First-principles data

Zn2SnSiP4 (I-4, #82)
functional: r2SCAN
remark: without LO-TO splitting
highest optical phonon frequency at Γ: 459 cm⁻¹

Sr5SnTe6 (C2/m, #12)
functional: r2SCAN+rVV10
square root of the per-axis mean-square displacement (MSD) of Sr at 0 K: 0.046 Å
square root of the per-axis mean-square displacement (MSD) of Sn at 0 K: 0.048 Å
square root of the per-axis mean-square displacement (MSD) of Te at 0 K: 0.042 Å